With DFT (PBE), we obtain for a (10-10) slab of Ti (about 14 Å thick, with Nb for the outermost Ti) a mean NN distance of 2.656 Å, a z<sub>max</sub> − z<sub>min</sub> of the atomic positions of 12.97 Å and a nearest-neighbour distance from a substitution site to the rest of the slab of 2.571 Å.

With DFT (r2SCAN), we obtain for the (100) surface of MgSb2O6 (P42/mnm) (4.7 Å film) an electron affinity of 6.02 eV.

With LDA+SOC, we obtain for PdSe(11-20) surface (No. 194) (3.9 Å film) an electronic DOS in a window of about ±0.2 eV centered on the Fermi energy of 1.009 states/eV per atom.

With hybrid DFT (HSE06), we obtain for P substituting for S in Al2SeS (P-6m2) (1 in 8) a calculated largest E<sub>g</sub> near the Fermi energy of 1.138 eV, a calculated highest occupied to lowest unoccupied eigenvalue gap of 0.087 eV and a largest atomic spin magnetic moment of 0.218 μ_B.

Calculations on LaAlTe<sub>3</sub>(100) surface (No. 119) (8.8 Å film) with PBE+D3(BJ) yield an ionization energy of 5.53 eV.

With DFT (PBE), we obtain for a neutral missing indium atom in Sc<sub>2</sub>InAl<sub>2</sub>N<sub>5</sub> (No. 166) (40-atom cell) (remark: doubtful: the moment doesn't fit the electron count, so bands are partly filled on this k-mesh) a calculated largest E<sub>g</sub> near the Fermi energy of 0.843 eV and a calculated highest occupied to lowest unoccupied eigenvalue gap of 0.000 eV.

Calculations on FeCoB<sub>2</sub>(100) surface (No. 31) (9.0 Å film) with DFT (PBEsol) yield a work function Φ of 5.15 eV.

With PW91, we obtain for the (001) surface of C49 HfSi2 (Cmcm) (3.7 Å film) (remark: doubtful: it includes the strain energy of another functional's geometry) a γ<sub>surf</sub> of 1.59 J m⁻².

With SevenNet-0 (machine-learned potential), we obtain for the (110) surface of thortveitite-type Cd2As2O7 (C2/m) (16.4 Å film) a γ<sub>surf</sub> of 0.39 J m⁻².

With DFT (PBE), we obtain for L12 Ni<sub>3</sub>Mn(111) surface (8.1 Å film) a net spin moment of 1.29 μ_B/atom.

With PW91, we obtain for a neutral Sn vacancy in SnSi5 (I-4m2) (30-atom cell, Si-rich) (remark: doubtful: it includes the strain energy of another functional's geometry) a formation energy E<sub>f</sub> of 1.69 eV.

With DFT (PBE), we obtain for substitutional silicon on the gallium site (next to 1 As and 3 P) in InGa<sub>2</sub>PAs<sub>2</sub> (No. 156) (25% Si) (remark: doubtful) a M<sub>tot</sub> per cell of 0.102 μ_B and a largest atomic spin magnetic moment of 0.029 μ_B.

Calculations on substitutional tin on the aluminum site in spinel-type Fe<sub>2</sub>AlO<sub>4</sub> (1 in 4) with DFT (PBEsol) yield an a of 8.348 Å, an average distance from the dopant site to its 4 nearest neighbors of 1.976 Å and a change in average atomic volume of 3.251 %.

With DFT (LDA), we obtain for the (110) surface of bct Sn (I4/mmm) (20.1 Å film) an electronic DOS in a window of about ±0.2 eV centered on the Fermi energy of 0.561 states/eV per atom.

Calculations on the (10-10) surface of Ni2P (P-62m) (5.0 Å film) with DFT (PBEsol) yield a work function Φ of 4.98 eV.

Calculations on GeSi<sub>4</sub>C(11-20) surface (No. 156) (3.6 Å film) with DFT (PBEsol) yield an ionization energy of 4.99 eV.

With rev-vdW-DF2, we obtain for PtSSe (No. 156) (remark: doubtful: the average over energy may be far from the value at the Fermi level itself, and can even change the other way) an electronic DOS in a window of about ±0.4 eV centered on the Fermi energy of 0.200 states/eV per atom.

Calculations on a freestanding sheet of W<sub>2</sub>S<sub>3</sub>Te (No. 31) (2 layers) with r2SCAN+D3(BJ) yield a cleaving energy of 0.52 J m⁻².

With DFT (PBEsol), we obtain for TiMo<sub>3</sub>N<sub>4</sub> (No. 187) an electronic DOS in a window of about ±0.4 eV centered on the Fermi energy of 0.441 states/eV per atom.

Calculations on a freestanding sheet of InGaS<sub>2</sub> (No. 160) (4 layers) with DFT (LDA) (remark: doubtful) yield an electron affinity of 5.46 eV.

With DFT (PBE), we obtain for substitutional oxygen on the nitrogen site (next to 4 Y) in Y<sub>2</sub>CN<sub>3</sub>Br (No. 65) (1 in 12) (remark: doubtful: the moment doesn't fit the electron count, so bands are partly filled on this k-mesh) a M<sub>tot</sub> per cell of 0.543 μ_B and a largest atomic spin magnetic moment of 0.042 μ_B.

Calculations on MgZn<sub>3</sub>O<sub>4</sub>(11-20) surface (No. 156) (4.9 Å film) with HSE06@PBE yield an ionization energy of 7.31 eV.

With PBE+D3, we obtain for Ge substituting for Al in In2AlAs2Sb (P3m1) (1 in 4) a calculated highest occupied to lowest unoccupied eigenvalue gap of 0.000 eV.

With DFT (LDA), we obtain for a freestanding sheet of TiSnSSe<sub>3</sub> (No. 6) (2 layers) an electronic DOS in a window of about ±0.2 eV centered on the Fermi energy of 0.226 states/eV per atom.

Calculations on a neutral missing platinum atom in Cu3Au-type MnPt<sub>3</sub> (32-atom cell) with PW91 yield an electronic DOS in a window of about ±0.4 eV centered on the Fermi energy of 0.851 states/eV per atom, a spin polarization near E<sub>F</sub> of 28.77 % and a largest atomic spin magnetic moment of 3.841 μ_B.

Calculations on the (11-20) surface of CdZnO2 (R3m) (10.0 Å film) with MACE-MPA-0+D3(BJ) (machine-learned potential) yield a γ<sub>surf</sub> of 0.88 J m⁻².

Calculations on Ga5P3AsSb (Cm) with DFT (r2SCAN) yield an a of 6.894 Å, a unit-cell parameter b of 3.980 Å and a lattice constant c of 16.44 Å.

With PET-MAD-S 1.6 (machine-learned potential), we obtain for RbMg<sub>2</sub>AsS (No. 119) a V/N of 30.4 Å3/atom.

With optB88-vdW, we obtain for Ir<sub>2</sub>GaPb(11-20) surface (No. 187) (7.9 Å film) a work function Φ of 4.78 eV.

With DFT (PBEsol), we obtain for the (001) surface of Li (Fm-3m) (4.3 Å film) a mean NN distance of 3.036 Å, a distance between the top and bottom atomic planes of the slab of 2.138 Å and a separation of the closest pair of atoms of 3.036 Å.

Calculations on W<sub>4</sub>Cr(0001) surface (No. 166) (4.5 Å film) with PW91 (remark: doubtful: it includes the strain energy of another functional's geometry) yield a γ<sub>surf</sub> of 3.56 J m⁻².

Calculations on a freestanding sheet of MoSeTe (No. 12) (1 layer) with HSE06@PBE yield a calculated electronic band gap of 1.60 eV.